{"formula": "hydroxylated monoclinic ZrO2(-111) with 4.5 bridging OH nm⁻²", "case": "reaction O-[C3H9Si]* + MoCl5 → O-MoCl4* + [C3H9Si]Cl at a full inhibitor layer of (dimethylamino)trimethylsilane (bound by SiMe3(NMe2) + H* → SiC3H9* + C2H7N; 3.0 per nm²), less one molecule per cell,, lateral cell area: 1.33 nm²", "xc": "r²SCAN+rVV10", "remark": "not checked against measurements; an unconfirmed saddle; other bonds change too", "transition-state energy relative to the separated reactants [eV]": -0.76, "activation barrier from the adsorbed state [eV]": 1.19}
{"formula": "NiCl(g) + e⁻ → Ni⁻(g) + Cl(g)", "xc": "ωB97M-V//ωB97X-D3(BJ)", "remark": "not checked against measurements; the double hybrid and the other functionals disagree; an electronic state is unsure", "thermodynamic energy threshold E_thr at 0 K [eV]": 2.94}
{"formula": "the gas-phase dissociation SiF3(dmae) → SiF3 + dmae", "case": "dmae: 2-dimethylaminoethoxo", "xc": "PBE0-D3(BJ)//ωB97X-D3(BJ)", "remark": "not checked against measurements", "bond cleavage energy at 0 K [eV]": 5.23}
{"formula": "ZnO", "sg": "P63mc", "case": "In on Zn's site at the threading mixed (a+c) dislocation, Burgers vector 1/3⟨11-23⟩, line along [0001], glide plane (1-100), lowest core structure found, one defect per 10.4 Å of line", "xc": "dielectric-dependent r²SCAN hybrid on r²SCAN geometries", "remark": "the same calculation in r2SCAN missed its lab check in Si; may not be converged with the cell's size", "binding energy to the dislocation in charge state +1 (positive = attractive) [eV]": 0.76}
{"formula": "4H-SiC(0001) slab with each top Si singly terminated by OH, after one-for-one replacement of OH with F to a coverage of 12.2 F/nm²", "case": "lateral cell area of 0.98 nm²", "xc": "r²SCAN+rVV10", "remark": "a rebuilt layer, which a real surface needn't reach; from a provisional projection; on the hexagonally stacked one of this polytype's two terraces; the starting surface has a lower form", "⟨ICOHP⟩ of intact Si–C back bonds, before modification, surface Si sites taking up 1 added F [eV]": -7.27, "ICOHP_avg,after of retained Si–C back bonds for surface Si coordinated by 1 added F [eV]": -7.28}
{"formula": "adsorbed Hf atom on the mixed Hf–Si termination of C49-type HfSi2(001)", "case": "unreconstructed surface", "xc": "RPBE + transition-state theory with r²SCAN vibrations", "remark": "the same calculation in r2SCAN missed its lab check on pure metals' adatoms; its lowest form is Hf on Si's site plus Si adatom; a lower path may exist; uses lower magnetic states in which it wasn't relaxed; this ideal face wouldn't be stable in equilibrium", "log10 of the [100]-direction defect diffusion coefficient in cm²/s at 300 °C": -12.1, "base-10 logarithm of the surface mass-transport coefficient δD in cm³ s⁻¹ in the [100] direction at 100 °C, stoichiometric material": -50.8, "base-10 logarithm of the surface mass-transport coefficient δD in cm³ s⁻¹ in the [100] direction at 300 °C, stoichiometric material": -36.3, "base-10 logarithm of the surface mass-transport coefficient δD in cm³ s⁻¹ in the [100] direction at 400 °C, stoichiometric material": -32.3}
{"formula": "SiF2 adsorbed on Si(100)-(2×1), with one H on each dimer atom", "case": "coverage 0.85 per nm², intact", "xc": "HSE06-D3//r²SCAN+rVV10", "remark": "not checked against measurements; at best metastable, as a reacted form is lower in r2SCAN+rVV10", "ΔE_ads (negative means binding) [eV]": -0.57}
{"formula": "InAs", "case": "platinum substituting for indium (PtIn)", "xc": "HSE06", "remark": "spin-orbit coupling matters here, and is left out; less sure for a partly filled d or f shell; this method missed its lab check", "trap level Et − Ev (+1/0) [eV]": 0.25, "trap depth Ec − Et (+1/0) [eV]": 0.17}